Crystal & Symmetry & System & Method & Remark & Result \\
\hline
chlorine-modified reconstructed m-HfO₂(001), with O replaced by 2 Cl (2.8 per 100 Å²) & - & recoil ejection of Hf from the surface, kick along the outward normal to the Hf atom, which has 4 Hf-O and 2 Hf-Cl bonds to the surface and lies 3.39 Å below the highest atom, 1.06 nm² cell at 0 K & r²SCAN & on a coarse k-mesh that may miss the band edges & calculated pre-kick E_gap of the slab 4.29 eV \\
InAs & F-43m & (111) facet, 21.2 Å slab, relaxed in the 1×1 cell, cut between atomic planes 2.65 Å apart, with In outermost on one side and As on the other & r²SCAN & may depend on the slab's thickness; on a k-mesh that may miss the band edges & calculated slab band gap including surface states 0.00 eV \\